crystal & symmetry & system & method & remark & result \\
\hline
h-boron nitride & P6$_3$/mmc & Be-Be pair (Be$_{B}$–Be$_{B}$), at the measured lattice, charge -1, spin 1/2, about C2 symmetry, nucleus: B with 3 N at 1.41 to 1.47 Å, 2.86 Å from the atom with the most spin, mean of 2 alike & r²SCAN on HSE06 geometries & in a test radical the isotropic part was over 25% off the all-electron value & ¹¹B Fermi contact term A$_{iso}$ -4.13 MHz; A$_{dip}$(¹¹B) (A∥ = A$_{iso}$ + 2A_dip) 0.55 MHz \\
2H-aluminum nitride & - & B-O pair (B$_{Al}$–O$_{N}$), charge 0, spin 1/2, about Cs symmetry, nucleus: B with 3 N at 1.59 to 1.60 Å and 1 Al at 2.46 Å, part of the defect and with the most spin & PBEsol on HSE06 geometries & - & ¹¹B Fermi contact term A$_{iso}$ 93.6 MHz; A$_{dip}$(¹¹B) (A∥ = A$_{iso}$ + 2A_dip) 30.3 MHz; C$_Q$(¹¹B) -0.11 MHz; site spin magnetisation (Voronoi-cell integration) 0.435 electrons \\